Sc2Zr2N3 (C2/m), (001) surface, 16.3 Å film; GGA-PBEsol; WF: 3.47 eV
LaFeCoB2 (I-4m2), (100) surface, 5.4 Å film; GGA-PBEsol (remark: doubtful: this method may have relaxed the cell to another structure than the given one); WF: 3.79 eV
AgF$_{4}$Pd (P2$_{1}$/c), (001) facet, 5.6 Å slab; HISS+SOC; WF: 8.23 eV
PtTa (Cmcm), (110) facet, 8.1 Å slab; N12; WF: 3.92 eV
Ca$_{2}$H$_{4}$Pd (I4/mmm), (100) facet, 8.8 Å slab; rev-vdW-DF2; WF: 3.77 eV
MoS$_{2}$TaTe$_{2}$, two-dimensional crystal; HSE (remark: doubtful); WF: 5.02 eV
Nb2B3 (Cmcm), (001) surface, 4.7 Å film; GGA-PBEsol; WF: 4.47 eV
ordered Ta$_{2}$W$_{0.5}$Mo$_{2.5}$ (P4/mmm), (110) facet, 9.0 Å slab; GGA-PBEsol; WF: 4.65 eV